DFT results

With HSE06, we obtain for a Cu substitutional on Hf in monoclinic hafnium dioxide (P2_1/c) (charge +1, spin 1, about C1 symmetry, nucleus: Hf with 7 O at 2.06 to 2.17 Å, 4.44 Å from the atom with the most spin) (remark: hardly checked against measurements for such a metal; a lower, rearranged state exists; the ground state is unsure; the isotropic part lacks core polarization) a principal component of A(¹⁷⁷Hf) with the smallest absolute value of -11.2 MHz, an intermediate-magnitude principal value of the ¹⁷⁷Hf hyperfine tensor of -12.2 MHz and a ¹⁷⁷Hf HFC principal value Aii (greatest in magnitude) of -12.3 MHz.